Calculated properties

* a 5-atom Cu cluster on monolayer MoTe2, unreacted with the surface: GGA-PBEsol (remark: the same calculation in r2SCAN+rVV10 missed its lab check; the program warned about an electronic state) energy of the heaped or upright form less the flat-lying form -0.01 eV
* 5-atom Cu cluster on bare bixbyite In2O3(111), without surface reaction: r2SCAN+rVV10 (remark: this method missed its lab check) energy of the heaped or upright form less the flat-lying form 0.06 eV
* cluster of 5 Mo atoms on the bare (0001) surface of α-Al2O3, without surface reaction: r2SCAN+rVV10 (remark: this method missed its lab check; the flat form isn't level) energy of the heaped or upright form less the flat-lying form -0.23 eV
* Al_5 adsorbed on O-for-N substituted TiN(111) (the next N layer fully replaced by O), without surface reaction: RPBE (remark: the same calculation in r2SCAN+rVV10 missed its lab check; a larger cell may hold a lower, longer shape; an idealized termination; the flat form isn't level) energy of the heaped or upright form less the flat-lying form -0.36 eV
* a 2-atom Ag cluster on Si(111), with one H on each top Si atom, unreacted with the surface: rev-vdW-DF2 (remark: the same calculation in r2SCAN+rVV10 missed its lab check) energy of the heaped or upright form less the flat-lying form -0.18 eV
* a 2-atom Zn cluster on W(110), unreacted with the surface: r2SCAN+rVV10 (remark: this method missed its lab check) energy of the heaped or upright form less the flat-lying form 1.45 eV
* Pt5 cluster on freestanding monolayer MoS2 with one in 16 top S atoms missing, without surface reaction: rev-vdW-DF2 (remark: the same calculation in r2SCAN+rVV10 missed its lab check; the flat form isn't level) energy of the heaped or upright form less the flat-lying form -1.42 eV
* 4-atom Ag cluster on the bare GaN(10-10) surface, without surface reaction: GGA-PBEsol (remark: the same calculation in r2SCAN+rVV10 missed its lab check) energy of the heaped or upright form less the flat-lying form 0.39 eV